Calculated properties

According to r²SCAN ΔSCF on r²SCAN+rVV10 geometries, a C atom (in C12H33HfN4; bonded to 2 H, N and C; C-N 1.45 Å, C-C 1.52 Å; one of 3 alike) of reacted Hf(NEtMe)4 (turned into C12H33HfN4 (with H from the slab, on O)) on OH-terminated amorphous HfO2 (6.7 OH nm⁻²) (areal coverage of 0.42 per square nanometer) (remark: not checked against measurements; one small patch, and a learned potential made the glass; other products may be lower) has a C 1s BE shift from C with 2 H, N and C as bonded neighbors in TEMAH vapor of -0.90 eV, an initial-state core-level binding-energy shift of C 1s relative to C bonded to 2 H, N and C in TEMAH gas of -0.16 eV and a carbon 1s core-level shift, final-state component, relative to C bonded to 2 H, N and C in gaseous TEMAH of -0.74 eV.
According to PBEsol ΔSCF on r²SCAN+rVV10 geometries, a C atom (in C2H8N, which has no bond to the surface; bonded to 3 H and N; one of 2 alike) of reacted HNMe2 (turned into C2H8N (with H from the slab, with no bond to the surface)) on α-quartz SiO2(10-10) bearing 7.6 vicinal Si-OH per nm² (areal coverage of 0.76 per square nanometer) (remark: not checked against measurements; other products may be lower) has a ΔBE(C 1s) relative to C bonded to 3 H and N in HNMe2(g) of 1.10 eV.